- tetragonal Ag5Al2 (I4/mmm): PET-OMat-S (machine-learned potential) (remark: without LO-TO splitting) top zone-centre optical mode 217 cm⁻¹